DFT-r2SCAN gives a neutral vacancy on the antimony sublattice (site 4 of 4) in In7AlSb8 (space group Amm2) (32-atom cell, chemical potentials of the pure elements) a defect formation energy of 2.99 eV.

DFT-PBEsol gives a neutral vacancy on the carbon sublattice in Zr3C2Sn MAX phase (36-atom cell, chemical potentials of the pure elements) a defect formation energy of 2.75 eV.

PET-OMat-S (machine-learned potential) gives the Sr2FeO3 (001) surface (space group Immm) (film 12.4 angstroms in thickness) a surface formation energy of 0.58 J/m².

DFT-r2SCAN gives a neutral B interstitial in PbBAsO5 (space group P31) (24-atom cell) a largest displacement of a host atom of 1.615 Å.